Simulation summary

KNaTa$_{2}$O$_{6}$ in Amm2, No. 38 ((100) in-plane biaxial strain of +1.5%) was studied in PBEsol, where its static k value equals 71.4.

Within PBEsol, MgAlInHfO6 in R3 is found to have a static k value of 13.6.